DFT results

Task: estimate the r²SCAN+rVV10 result for Hf(NMe2)4 adsorbed on amorphous HfO2 with 6.7 OH per nm² (coverage 0.84 per nm², intact) (remark: one small patch, and a learned potential made the glass; at best metastable, as a reacted form is lower in r2SCAN+rVV10; a bond of the surface opens).
Answer: net Bader charge of the adsorbate 0.07 e and adsorbate-induced shift of the vacuum level -0.16 eV

Q: What does PBEsol on r²SCAN geometries give for Sn-for-Ti substitution in amorphous TiN (averaged over the different sites) (remark: not checked against measurements; a learned potential made the glass; some hops differ from the host atom's; sites were chosen for an easy hop of the host's atom)?
A: The dopant–vacancy pair binding energy, adjacent Ti vacancy, positive if attractive is 0.34 eV and the Q − Q_self for the vacancy hop, with Ti as the self-diffusing atom (barrier difference less binding) is -1.03 eV.

Q: What does one-shot HSE06 on r²SCAN+rVV10 orbitals and geometries give for a free-standing (001) film of 6 cation layers cut from antipolar orthorhombic (Pbca) Hf0.5Zr0.5O2 (indexed on a 10.0 × 5.2 × 5.1 Å cell, Hf and Zr in alternate planes, at -3% biaxial strain, bare) (remark: not checked against measurements; the k-mesh can miss a band edge)?
A: The electron affinity measured from the bulk E_C to the mean of the two surface vacuum levels is 2.20 eV.

Q: What does r²SCAN+rVV10 give for Cl2 adsorbed on the clean Ti(0001) surface (coverage 0.84 per nm², reacted: split into 2 × Cl (on Ti), 1 Cl-Cl bond opened) (remark: this method missed its lab check; the slab's magnetism is unchecked; the slab's magnetism is probably much exaggerated)?
A: The reactive adsorption energy from the gas (negative if exothermic) is -7.77 eV.